Computed values

rev-vdW-DF2//r2SCAN+rVV10 gives the etch step (*N)2(*NH)Si(OH) + HF(g) + NH3(g) → (*N)(*NH)SiF(OH) + *NH + NH3(g) (HF breaking the Si-N back bond (to *N), with NH3 as the proton's relay) on (0001)-oriented β-Si<sub>3</sub>N<sub>4</sub> covered by OH and NH species at respective areal densities of 6.0 and 6.0 per nm² (1.50 nm² supercell) (remark: not checked against measurements; a better way to the gas may need less; the surface is metastable, as it has a lower form) a desorption energy E<sub>des</sub> of the volatile product of 0.37 eV.

HSE06-D3(BJ)//r2SCAN+rVV10 predicts that the etch step (*O)SiF3 + ClF3(g) → *OClF2 + SiF4(g) (ClF3 breaking the last Si-O back bond; once the site has reacted with 1 HF) on α-quartz SiO2(0001) with 9.7 geminal silanols per nm² (1.44 nm² cell) (remark: not checked against measurements; a better way to the gas may need less) has a desorption energy E<sub>des</sub> of the volatile product of 0.33 eV.

RPBE//r2SCAN+rVV10 predicts that the etch step (*Si)SiF3 + Br(g) → *Si• + SiBrF3(g) (Br• breaking the last Si-Si back bond; once the site has reacted with 2 F2) on silicon (100)-(2×1) with a single fluorine on each dimer atom (surface unit cell of 1.18 nm²) (remark: not checked against measurements; its electronic state is in doubt) has a desorption energy of the product molecule of -0.33 eV.